HoAl₃ (P6₃/mmc, No. 194), (30-31) face by DFT-r2SCAN => surface energy γ 1.33 J m-2
Ge₂Si (Cmcm, No. 63) by DFT-r2SCAN => density 4.39 g/cm^3, E_hull (compound itself excluded from the hull) 20 meV per atom, crystal binding energy relative to isolated atoms 4.12 eV atom⁻¹